hydroxylated α-cristobalite SiO₂(101) (single silanols, 4.9 OH/nm²), band of the C-H stretch of CH bonded to two O (one mode per cell) at the reacting site after the step O-HfCl3* + HCOOH → O-HfCl2(O2CH)* + HCl (earlier: HfCl4 binds at O-H and loses Cl as HCl), supercell cross-section 1.6 nm²; DFT (PBEsol) (remark: such values missed their lab check in r2SCAN+rVV10; another conformer than in r2SCAN+rVV10; the product may have lower forms); harm. freq. 2993 cm⁻¹